First-principles data

Ni$_2$Pd$_5$ (001) (I4/mmm, tetragonal) (outermost layer Pd, subsurface Pd, Pd, Pd and Ni) was studied in r2SCAN meta-GGA, where its work function equals 5.07 eV.